Simulation summary

* Sr2TiNbO6 (space group P4/mmm, No. 123): MACE-MPA-0 (machine-learned potential) (remark: without LO-TO splitting) highest zone-center phonon 643 cm-1